Calculated properties

revTPSS predicts that neodymium aluminum gallium oxide (Nd2AlGaO6) [R-3, No. 148] (+1.5% biaxial strain parallel to (0001)) has a theoretical band gap of 0.0 eV. EAM (force field) predicts that the Ti-W-Al compound Ti3W9Al4 [C2, No. 5] (+1.6% biaxial strain parallel to (001)) has a cell volume per atom of 17 Å3/atom. HSE gives ordered PbSe0.75Te0.25 [P4mm, No. 99] a theoretical direct gap E_g,dir of 0.678 eV. rSCAN predicts that the Co-Pt-Ni compound Co3Pt2Ni3 [P-4m2, No. 115] has a net magnetic moment μ of 1.1 μB/atom. GGA-PBEsol gives niobium tantalum vanadium silicide (NbTaV2Si4) [Pmmm, No. 47] (4 GPa) an a-axis length of 3.329 angstrom, a cell parameter along the b axis of 4.388 angstrom, a length of lattice vector c of 7.551 angstrom, a density of 7.348 g/cm³, a mean nearest-neighbor separation of 2.493 angstrom and a shortest V–neighbor distance in the first coordination shell of 2.468 angstrom. SevenNet-0+D3(BJ) (machine-learned potential) gives Bi3SbSe6 [R3m, No. 160] an enthalpy of formation of -0.4 eV/atom. LDA gives gallium aluminum nitride (Ga2AlN3) [P3m1, No. 156] (-1.2% axial strain in the [11-20] direction) an a-axis length of 3.130 angstrom, a length of lattice vector c of 15.28 angstrom, a density of 5.385 g/cm³, a mean nearest-neighbor separation of 1.898 angstrom, a shortest Ga–neighbor distance in the first coordination shell of 1.911 angstrom and a maximum first-shell Ga–neighbour separation r_max of 1.940 angstrom. PET-MAD-S 1.6 (machine-learned potential) predicts that SnSiGe2 [P3m1] (+1.2% uniaxial strain along [1-100]) has a cell volume per atom of 25 Å3/atom.